First-principles data

ilmenite-type MgSnO3 [R-3] | optB88-vdW | hole mass (harmonic mean over directions) 1.881 m_e
MgHfSi₂O₇ [#5], uniaxial [010] strain of -3% | PBE (remark: doubtful) | hole mass (harmonic mean over directions) 2.409 m_e